{"formula": "Cu8In3Sn", "sg": "P3m1", "xc": "r2SCAN", "resistivity times mean free path along worst axis [×10⁻¹⁶ Ω m²]": 16.5}
{"formula": "Ba2CaZn6", "sg": "P6/mmm", "xc": "r2SCAN", "volume [Å³ per atom]": 26}
{"formula": "Ba4La2Cu6O13", "sg": "Fmmm", "xc": "r2SCAN", "electron mass (along a) [m_e]": 0.57, "electron mass (along b) [m_e]": 0.71, "electron mass (along c) [m_e]": 6.8}
{"formula": "AgAl5LaPt", "sg": "Imm2", "xc": "r2SCAN", "colour CIELAB (L*)": 82, "colour CIELAB (a*)": -2, "colour CIELAB (b*)": 0.00, "colour CIELAB (C*)": 2}
{"formula": "Ba5V5O14", "sg": "C2/m", "xc": "r²SCAN+U", "elastic constant (C44) [GPa]": 36.9, "elastic constant (C55) [GPa]": 38.8, "elastic constant (C66) [GPa]": 32.3, "elastic constant (C15) [GPa]": 4.7, "elastic constant (C25) [GPa]": -6.5, "elastic constant (C35) [GPa]": -0.1}
{"formula": "CsScIn2Br6", "sg": "P21/c", "xc": "r²SCAN+rVV10", "calculated least direct gap [eV]": 2.26}
{"formula": "Cu3Ni4O12Zr", "sg": "Im-3", "xc": "r²SCAN+U", "formation energy [eV per atom]": -1.3}
{"formula": "BrClGdH", "sg": "P-6m2", "xc": "r²SCAN+rVV10 shifted to the HSE06 gap", "onset of direct absorption at 1 per μm [eV]": 5.15, "calculated onset above band gap [eV]": 0.26, "onset of direct absorption at 10 per μm [eV]": 5.54, "direct absorption at 589 nm [per μm]": 0.00, "efficiency of an ideal solar cell 0.5 μm thick by direct absorption [%]": 0.0}